Simulation summary

At the r2SCAN+rVV10//rev-vdW-DF2 level, MoO2Cl2_ads + H_ads → MoO2Cl_ads + HCl_ads on Mo2N(001) (β phase, Mo/N-terminated) (remark: this method puts whole depositions too far uphill) shows a reaction energy (each species adsorbed separately) of 2.49 eV.

According to r2SCAN+rVV10, the band of the wag of PH2 bonded to Si (one mode per cell) at the reacting site after the step PH3(g) → PH2* + H* (at two neighbouring top atoms (bare Si and bare Si)) on H/Si(111) (H-capped everywhere but the reacting site) (1.2 nm² cell) (remark: the product may have lower forms) has a harmonic wavenumber of 633 cm-1 and a harmonic wavenumber with D in place of H of 490 cm-1.